Simulation summary

Task: estimate the DFT (PBEsol) result for CuY₂Lu in P4/mmm (same cell size and shape as LaY₂Cu).
Answer: density of states N(E) averaged over approximately E_F ± 0.2 eV 1.492 states/eV per atom, mean Fermi velocity ⟨v_F⟩ 2.406 10⁵ m/s, direction-averaged Drude plasma frequency 3.392 eV, bare in-plane plasma frequency ω_p,ab 3.873 eV, intraband plasma frequency ω_p (E ∥ c) 2.128 eV and ⟨ρλ⟩ (orientational average) 13.98 10⁻¹⁶ Ω m²

Task: estimate the DFT (PBEsol) result for SnTiCaBaO₆ in F4̄3m.
Answer: highest Γ-point phonon frequency of the simulation cell 805.9 cm⁻¹

Task: estimate the GW (G₀W₀@HSE06) result for In3AlN4 in Pm.
Answer: computed direct gap E_g,dir 1.550 eV

Task: estimate the r²SCAN+SOC result for ZrHf₂N in Immm.
Answer: formation energy per atom -0.98 eV per atom

Q: What does PET-OMat-S+D3(BJ) (machine-learned potential) give for Sr₆Sb₂AsBr₃ in C2/m?
A: The formation energy per atom is -1.61 eV per atom.

Q: What does DFT (PBEsol) give for GaAl₃Fe₄Ge₄ in I4mm?
A: The density of states N(E) averaged over approximately E_F ± 0.4 eV is 0.645 states/eV per atom.

Q: What does DFT (r2SCAN) give for Fe2Co2PtNi in P4/mmm?
A: The density of states N(E) averaged over approximately E_F ± 0.2 eV is 0.668 states/eV per atom, the spin polarization P close to the Fermi level is -62.86 % and the largest local spin magnetic moment μ_spin is 3.077 Bohr magnetons.

Task: estimate the DFT (r2SCAN) result for ZrPdCu4 in F-43m.
Answer: mean atomic volume 13.5 A^3/atom

Task: estimate the DFT (r2SCAN) result for Tl2BaSn2Te4 in C2/m.
Answer: formation energy per atom -0.68 eV per atom

Q: What does DFT (r2SCAN) give for Ga₂Ir₃Sr in P6/mmm (remark: without LO-TO splitting)?
A: The highest optical phonon frequency at Γ is 268 cm⁻¹.

Q: What does N12-SX give for FeMnO₂ in P4/mmm?
A: The largest local spin magnetic moment μ_spin is 3.521 Bohr magnetons.

Task: estimate the rVV10 result for InSb3STe5 in Pm.
Answer: bulk modulus B_0 32 GPa